A neutral Mg-on-Ti antisite in Mg2TiGeO6 in R3 (40-atom cell) was studied in PBE, where its mean outward shift of the defect site's first shell of neighbours equals 0.082 Å and its largest shift of a host atom equals 0.112 Å.